Calculated properties

crystal & space group & case & theory & remark & result \\
\hline
a-Si$_{3}$N$_{4}$ surface bearing 4.3 NH$_{2}$ groups and 4.3 NH groups per nm² & - & reaction N-H* + Ru(dmbd)(CO)3 → N-Ru(CO)3(dmbd·H)* (Ru(dmbd)(CO)3 = tricarbonyl(2,3-dimethylbutadiene)ruthenium), 1.16 nm² surface unit cell & rev-vdW-DF2//r²SCAN+rVV10 & r2SCAN+rVV10 missed its lab check on barriers; a lower path may exist; its edge-sharing tetrahedra may be unusually reactive; one patch of a glass that a learned potential made; the slab has a lower form & activation barrier (from the adsorbed state) 1.90 eV; transition-state energy (relative to the separated reactants) 1.24 eV \\
gaseous ZnCl(OEt) & - & name: chloro(ethoxo)zinc & binary-encounter-Bethe (BEB) theory on Hartree-Fock orbitals with an ωB97M-V threshold & not checked against measurements & total electron-impact ionization cross section at 70 eV 12.1 Å²; total electron-impact ionization cross section at 100 eV 12.1 Å²; total electron-impact ionization cross section at 200 eV 10.1 Å²; total electron-impact ionization cross section at 500 eV 6.30 Å²; total electron-impact ionization cross section at 1000 eV 3.96 Å² \\
InGaZnO$_{4}$ & P2/m & lithium–vacancy complex ($\mathrm{Li_{Zn}}$–$\mathrm{V_{In}}$), cations ordered, In site, first shell of 6 O with mean distance 2.19 Å, m$_{tot}$ = 1 μB at q = -1 and 2 μB at q = -2, metastable (not lowest-energy) state at q = -1 & r²SCAN + one-dimensional multiphonon theory with HSE06 coupling & may be a broken-symmetry spin state; one charge is never the lowest (negative U); from an extrapolated curve; such values missed their lab check badly, and real capture can be far faster & direct multiphonon capture cross-section at 300 K (electron capture at charge -1) 1.6e-24 cm² \\
amorphous multicomponent oxide with In, Ga and Zn cations in a mole ratio of 1:3:6 & - & O atom (bonded to 1 In, 1 Ga and 2 Zn at 2.01 to 2.19 Å), defect-free, melt-quenched sample 2 & HSE06 on r²SCAN geometries & such values missed their lab check; a learned potential made the glass; the sign means little, as η is near 1 & quadrupole coupling C_Q of ¹⁷O 2.81 MHz \\
O vacancy near the o-Hf$_{0.5}$Zr$_{0.5}$O$_{2}$(100)/a-SiO$_{2}$ interface & - & site bonded to 2 Hf and 1 Zr, 5.7 Å on the orthorhombic Hf$_{0.5}$Zr$_{0.5}$O$_{2}$ side of interface 2 & HSE & one site in one model; the defect moves or rebonds away from this site; this method missed its lab check & transition level above valence band of orthorhombic Hf0.5Zr0.5O2 (+2/0) 4.58 eV; transition level below conduction band of orthorhombic Hf0.5Zr0.5O2 (+2/0) 0.98 eV; transition level above valence band of amorphous SiO2 (+2/0) 4.95 eV; transition level below conduction band of amorphous SiO2 (+2/0) 2.52 eV \\
monoclinic HfO$_{2}$ & P2$_{1}$/c & arsenic incorporated on the hafnium sublattice, net spin moment: 1 μB for charge 0, 0 μB for charge -1 & r²SCAN & one charge is never the lowest (negative U); such energies were too low in their lab check & vertical emission energy if radiative (electron capture at charge 0) 2.29 eV; vertical photoionization energy (electron release from charge -1) 4.21 eV \\
Ru & P6$_{3}$/mmc & N bound to a monovacancy, nitrogen uptake from gaseous N$_{2}$ at a site bordered by 3 Ru, counting the cost of creating the vacancy & r²SCAN+rVV10 on rescaled r²SCAN geometries & not checked against measurements & solution energy (without zero-point energy) 3.39 eV; solution energy (with zero-point energy from r2SCAN) 3.41 eV \\
amorphous In-Ga-Zn oxide (In:Ga:Zn = 5:1:3) & - & O atom (neighbours In at 2.08 Å (which has 5 O), In at 2.16 Å (6 O), In at 2.19 Å (5 O), In at 2.33 Å (6 O); 2.54 Å from the defect) at an O vacancy (charge 0; the missing O was bonded to 3 In and 1 Zn; nearest metals Zn at 1.6 Å, In at 2.0 Å, In at 2.2 Å, In at 2.4 Å and In at 3.6 Å) & LAK on r²SCAN geometries & such values missed their lab check; a learned potential made the glass; it may ionize in a larger cell; the sign means little, as η is near 1 & quadrupole coupling C_Q of ¹⁷O -2.39 MHz; field-gradient asymmetry η 0.99 \\
unpassivated MgO(100) surface & - & etch step COF2(g) → COF (on 1 Mg and 1 O) + F (on 2 Mg) (COF2 breaking its C-F bond), 1.41 nm² supercell & r²SCAN+rVV10 & the saddle covers only a later part of the step; the saddle may be that of another motion & F-C distance at the transition state (a bond that the reaction breaks) 3.29 Å \\
the gas-phase dissociative ionization e⁻ + TiI3 → TiI2 + I⁺ + 2 e⁻ & - & - & B2GP-PLYP-D3(BJ)//ωB97X-D3(BJ) & not checked against measurements; includes a large, rough spin-orbit shift & thermochemical threshold energy at 0 K 13.31 eV \\
gas-phase reaction SiCl3(CH2CH2CH3) + Si(OH)3(Si(OH)3) → Si(OH)3(SiCl2(CH2CH2CH3)) + SiCl(OH)3 & - & second reactant: a molecular model of an oxygen vacancy, which is an Si-Si bond; surface modeled: silica & PW6B95-D3(BJ)//ωB97X-D3(BJ) & not checked against measurements; another of the model's groups binds in the highest saddle, which may lie too low & activation enthalpy at 298 K (from separated reactants, singlet path) 183.1 kJ/mol \\
HfO$_{2}$-covered, indium-terminated InP(001) & - & P atom (bonded to 3 In at 2.51 to 2.54 Å; 2.0 Å into the InP from the interface) in a stack & r²SCAN ΔSCF on HSE06 geometries & atoms' shifts narrowly missed their lab check; one small model of the interface & core-level P 2p binding-energy shift (relative to the mean line inside the InP) -0.42 eV \\
NiCl$_{2}$ (10$\bar{1}$4) & - & reaction Ni(PF3)* + PF3(g) → Ni(PF3)2* at a top Ni atom (originally bonded to 5 Cl), surface unit cell of 1.44 nm² & ωB97M-V//r²SCAN+rVV10 & not checked against measurements; another spin state is close in energy & reaction energy of the ligand's uptake 0.61 eV \\
CH2C(OH)CHCO adsorbed on Rh(111) & - & - & rev-vdW-DF2 & this method missed its lab check & adsorption energy (negative if bound) -3.07 eV; formation energy (against CH4(g), H2O(g) and H2(g)) 3.96 eV \\
tetragonal polymorph of ZrO$_{2}$ (P42/nmc) & - & ε$_{xx}$ = ε$_{yy}$ = +3% referred to the polar phase's (011) plane, this phase's own lowest-energy orientation & r²SCAN+rVV10 & the tetragonal cell is distorted, and is tetragonal only on average & mean Bader charge of Zr 2.69 e; mean Bader charge of O -1.34 e \\
dissociation of adsorbed cyclo[CH(SiCl)CHCHCHCH] into adsorbed Cp and SiCl on Si-terminated RhSi(011) (MnP structure, axes b < a < c) & - & - & optB88-vdW//rev-vdW-DF2 & not checked against measurements & reaction energy (each species adsorbed separately) 0.44 eV \\